Computed values

Within r2SCAN+rVV10, LaInH6 in R-3m is found to have an enthalpy of formation of -0.06 eV/atom.

AlIrSrZr in F-43m, cubic was studied in RPA@r2SCAN, where its enthalpy of formation equals -0.22 eV/atom.

F6NNiO2 in Cmmm, orthorhombic was studied in r2SCAN+D3(BJ), where its enthalpy of formation equals -0.98 eV/atom.

Within hybrid DFT (HSE06), Sc2CuGa3 in P3m1 is found to have an enthalpy of formation of -0.63 eV/atom.

Within MACE-MPA-0 (machine-learned potential), PtS2Se4Ta2 in P3m1, trigonal (remark: doubtful: it includes the strain energy of another functional's geometry) is found to have an enthalpy of formation of -0.50 eV/atom.

Within HSE06+D3(BJ), C12H4F4I2O2 in P-1 (remark: doubtful: it includes the strain energy of another functional's geometry) is found to have an enthalpy of formation of -0.36 eV/atom.

Sc4PSeS2 in P2/m was studied in MS1 (remark: doubtful: it includes the strain energy of another functional's geometry), where its enthalpy of formation equals -1.81 eV/atom.

Within DFT (r2SCAN), Bi2SSc4Se in I-4m2, tetragonal is found to have an enthalpy of formation of -1.31 eV/atom.

Within rev-vdW-DF2, TaNbS4 in P-6m2 is found to have an enthalpy of formation of -1.20 eV/atom.

Cu5Ni2 in C2/c, monoclinic was studied in DFT (PBEsol), where its enthalpy of formation equals 0.03 eV/atom.

Within DFT (PBEsol), CaNb2O8Sn in I-4m2, tetragonal is found to have an enthalpy of formation of -2.41 eV/atom.

Within DFT (r2SCAN), SnNb2O6 in C2/c is found to have an enthalpy of formation of -2.64 eV/atom.

Within DFT (r2SCAN), Be4HgSe2Te3 in R3m, rhombohedral is found to have an enthalpy of formation of -0.44 eV/atom.

Ti2SiWC4 in P3m1 was studied in hybrid DFT (HSE06), where its enthalpy of formation equals -0.03 eV/atom.

thortveitite-type Mg2O7P2 was studied in DFT (r2SCAN), where its enthalpy of formation equals -2.83 eV/atom.

Hg3MgSe3Te in Amm2, orthorhombic was studied in MACE-MPA-0+D3(BJ) (machine-learned potential), where its enthalpy of formation equals -0.39 eV/atom.

As3In4N in Pmm2, orthorhombic was studied in DFT (r2SCAN), where its enthalpy of formation equals -0.21 eV/atom.

Mo4S7Te in P3m1, trigonal was studied in rVV10, where its enthalpy of formation equals -0.84 eV/atom.

Within PET-OMat-S (machine-learned potential), AuMg3Rh4 in P4/mmm, tetragonal is found to have an enthalpy of formation of -0.30 eV/atom.

Al3GaHf2 in R-3m, rhombohedral was studied in AM05, where its enthalpy of formation equals -0.47 eV/atom.

Within DFT (PBEsol), AlCaCl6 in Fm-3m, cubic is found to have an enthalpy of formation of -1.53 eV/atom.

AlGa5P2Sb4 in C2, monoclinic was studied in PET-MAD-S 1.6 (machine-learned potential), where its enthalpy of formation equals -0.31 eV/atom.

Sr2Mg2SiGa in P21/m was studied in vdW-DF-cx (remark: doubtful: it includes the strain energy of another functional's geometry), where its enthalpy of formation equals -0.45 eV/atom.

Within DFT (PBEsol), AgIn2LiTe4 in Aem2, orthorhombic is found to have an enthalpy of formation of -0.37 eV/atom.